tetragonal LaZrSn (I4/mmm); r2SCAN+rVV10; density ρ: 6.64 g/cm³; E_compound − E_competing phases: 12 meV/atom; cohesive energy per atom: 5.21 eV/atom; DOS at the Fermi level: 0.48 per eV per atom
BeCo2O4 (Pnma); DFT (r2SCAN); elastic shear modulus: 153 GPa; Young's modulus of elasticity: 382 GPa
Sb in the Ag matrix at −1.4 GPa and a temperature of 400 °C; LDA (remark: positive pressure is hydrostatic tension); Ω_rel of the solute: 7.70 Å^3; jump attempt frequency: 2.33 THz; solute tracer diffusion activation energy: 1.70 eV; log10 of the solute diffusion coefficient in cm²/s: -14.72
tetragonal LaZrTa5W3 (P4/nmm); DFT (r2SCAN); formation energy: 0.0 eV/atom
CsAsO3 (R-3); vdW-DF3-opt2; density ρ: 4.54 g/cm³
trigonal AcTh3N5 (P3m1); DFT (r2SCAN); density ρ: 9.87 g/cm³; E_compound − E_competing phases: 38 meV/atom; cohesive energy per atom: 6.70 eV/atom
orthorhombic LuOsB4 (Cmmm); DFT (r2SCAN); mean atomic volume: 10 Å³/atom
WSe2, doped with 10^20.65 cm⁻³ Ta, grown at 1100 °C with anion share 0.5; HSE06 with charged-cell correction; E_A − E_V: 0.151 eV